DFT results

When VNi (P4/mmm) is calculated with r2SCAN meta-GGA, the net spin moment is 0.00 Bohr magnetons per atom.